Computed values

compound & space group & system & method & result \\
\hline
NbW$_{2}$Mo & Pmmm & ε$_{biax}$ = -1% in the (001) plane & GGA-PBE & maximum first-shell Nb–neighbour separation r$_{max}$ 2.790 Å; perpendicular strain ε$_{⊥}$ along the (001) normal 0.924 % \\
orthorhombic ScNbMo₂Fe₂ & Imm2 & +0.5% [010] uniaxial strain & GGA-PBEsol & maximum first-shell Nb–neighbour separation r$_{max}$ 3.136 Å; average transverse strain -0.141 % \\
TaNb$_{2}$P$_{3}$ & Cm & uniaxial strain ε = -3% along [010] & GGA-PBEsol & maximum first-shell Nb–neighbour separation r$_{max}$ 2.524 Å; average transverse strain 1.013 % \\
TaNbVN$_{3}$ & Pm & ε$_{biax}$ = -1.2% in the (100) plane & r²SCAN & maximum first-shell Nb–neighbour separation r$_{max}$ 2.197 Å; perpendicular strain ε$_{⊥}$ along the (100) normal 0.680 % \\